crystal	space group	case	method	remark	result
tetragonal Co1 Ir4 Ru4	I4/mmm, tetragonal	Co_{Ru}^{0}, 27-atom cell	r2SCAN	-	electronic DOS in a window of about ±0.4 eV centered on the Fermi energy 0.988 states/eV per atom
monoclinic Al3 Co6 Ga5	Pm, monoclinic	-	r2SCAN	-	cell volume per atom 12.7 Å³ per atom
monoclinic Ag2 Ga4 Sc3(001) slab	C2/m, monoclinic	7.3 Å film	HSE06	-	calculated bandgap 0.00 eV
rhombohedral In1 Mg2 N1	R-3m, rhombohedral	Mg_{In}^{0}, 28-atom cell, from the pure elements	r2SCAN	-	defect formation enthalpy ΔHf 0.20 eV
orthorhombic Ga1 In6 P7	Imm2, orthorhombic	-	HSE06	-	calculated maximum gap around the Fermi energy 1.478 eV; calculated E_gap (HOMO-LUMO) 1.478 eV
triclinic As1 Ga5 In2 P6	P1, triclinic	Pb_{In} (next to 2 As and 2 P), 1 in 4	BLYP+D3(BJ)	doubtful: it includes the strain energy of another functional's geometry	substitution energy E_sub 1.59 eV
tetragonal Co2 P2 Th1	P4/nmm, tetragonal	-	PBEsol	-	electronic DOS in a window of about ±0.4 eV centered on the Fermi energy 0.412 states/eV per atom; spin polarization P close to the Fermi level 5.00 %; maximum site-projected spin moment 0.646 Bohr magnetons
hexagonal Ca1 I1 N1 Sr1	P-6m2, hexagonal	-	DD-r²SCANH	-	calculated maximum gap around the Fermi energy 3.762 eV; calculated E_gap (HOMO-LUMO) 3.762 eV
orthorhombic CuGeO3	Pmma, orthorhombic	Cl_{O} (3-fold site), 1 in 24	r²SCAN+D3(BJ)-ATM	not the ground state	total magnetization of the cell 7 Bohr magnetons; maximum site-projected spin moment 0.699 Bohr magnetons
Sn3Ge2Si7	P3m1	Al substituting for Si (site 7 of 7), 1 in 21	HSE06	doubtful: it includes the strain energy of another functional's geometry	substitution energy E_sub 0.71 eV
rhombohedral Bi2 Cs2 Hg1 Rb2	R-3m, rhombohedral	Sn_{Bi}, 1 in 8	r²SCAN+D3(BJ)-ATM	-	substitution energy E_sub 1.20 eV
trigonal Ag1 Au1 Cu1 Sn1(11-20) slab	P3m1, trigonal	4.2 Å film	PBEsol	-	WF 4.40 eV
monoclinic In1 N4 Sc2 Y1	C2/m, monoclinic	Zr_{Y}, 1 in 4	PBEsol	-	calculated maximum gap around the Fermi energy 0.655 eV; calculated E_gap (HOMO-LUMO) 0.000 eV
monoclinic Sn4 V6 Zr1	C2/m, monoclinic	neutral vanadium on the Sn site (10-fold site), 33-atom cell, from the pure elements	HSE06	doubtful: it includes the strain energy of another functional's geometry	defect formation enthalpy ΔHf 1.97 eV
monoclinic Pb1 Pt6 Sb3 Zn2	Pm, monoclinic	-	SevenNet-l3i5 (machine-learned potential)	-	G_Hill 25.28 GPa; Hill-averaged Young's modulus 70.00 GPa; highest phonon frequency at q = 0 for the cell used in the calculation 192.4 cm^-1; energy relative to the composition-weighted average of Pt3ZnSb2 and Pt3ZnPb2 in their Cmcm forms 4.879 meV/atom; polycrystalline Poisson's ratio ν (Hill average) 0.385; aggregate compressional wave velocity VP 3.257 km/s
trigonal Cr1 F6 Mg1 Rb1	P312, trigonal	-	PBEsol	-	C44 14.14 GPa; maximum site-projected spin moment 2.507 Bohr magnetons; polycrystalline Poisson's ratio ν (Hill average) 0.306; aggregate compressional wave velocity VP 4.352 km/s; speed of sound (shear waves, polycrystal) 2.303 km/s; elastic Debye temperature θD 304.3 K
CdZn3S2Se2	Cm	-	r²SCAN+D4	-	formation energy -0.89 eV atom⁻¹
orthorhombic Al1 Au1(010) slab	Pnma, orthorhombic	8.8 Å film	LDA+SOC	-	WF 4.56 eV
tetragonal Be1 S2 Zn1	I-42d, tetragonal	Ga_{Zn}, 1 in 8	PBEsol	doubtful	total magnetization of the cell 0.108 Bohr magnetons; maximum site-projected spin moment 0.034 Bohr magnetons
hexagonal B2 Cr1	P63/mmc, hexagonal	Cr_{B}^{0} (site 2 of 3), 48-atom cell, Cr-rich	HSE06	doubtful: it includes the strain energy of another functional's geometry	defect formation enthalpy ΔHf 6.44 eV
tetragonal Ni1 O4 Ta1(110) slab	I41md, tetragonal	9.3 Å film	SOGGA	-	total magnetic moment per atom 0.17 Bohr magnetons per atom
hexagonal Ge2 Pt1 Ti6	P-62m, hexagonal	-	r2SCAN	-	electronic DOS in a window of about ±0.2 eV centered on the Fermi energy 0.859 states/eV per atom
tetragonal Nb3 Pd2	I4/mmm, tetragonal	O_{i}^{0}, 25-atom cell	HSE06	-	electronic DOS in a window of about ±0.4 eV centered on the Fermi energy 0.561 states/eV per atom
tetragonal Al1 Pd2 Zr3	P4/mmm, tetragonal	Ta_{Zr} (next to 4 Al, 4 Pd and 4 Zr), 1 in 12	r2SCAN	-	electronic DOS in a window of about ±0.4 eV centered on the Fermi energy 0.847 states/eV per atom